Computed values

With r²SCAN+rVV10, we obtain for initially bare tetragonal SrTiO3(001), TiO2-ended, after replacing 9.9 O per nm² by S (1.21 nm² cell) (remark: a rebuilt layer, which a real surface needn't reach; from a provisional projection) a pre-modification mean ICOHP of the back bonds to O that survive, at surface Sr that becomes bonded to 2 added S of -0.57 eV and a final-state average ICOHP of the unbroken back bonds to O of surface Sr atoms having 2 added S neighbors of -0.65 eV.
Calculations on restructured clean m-ZrO2(001) after substituting 2 F for each of 8.4 O atoms per nm² (simulation cell with a 1.07 nm² cross-section parallel to the surface) with r²SCAN+rVV10 (remark: a rebuilt layer, which a real surface needn't reach; from a provisional projection) yield a pre-modification mean ICOHP of the back bonds to O that survive, at surface Zr that becomes bonded to 4 added F of -3.84 eV and a final-state average ICOHP of the unbroken back bonds to O of surface Zr atoms having 4 added F neighbors of -3.83 eV.
With r²SCAN+rVV10, we obtain for initially bare a-InGaZnO4 with 3.4 HCl adsorbed per nm² (simulation cell with a 1.16 nm² cross-section parallel to the surface) (remark: a rebuilt layer, which a real surface needn't reach; from a provisional projection; one patch of a glass that a learned potential made) a pre-modification mean ICOHP of the back bonds to O that survive, at surface Zn that becomes bonded to 1 added Cl of -2.01 eV and a final-state average ICOHP of the unbroken back bonds to O of surface Zn atoms having 1 added Cl neighbors of -1.82 eV.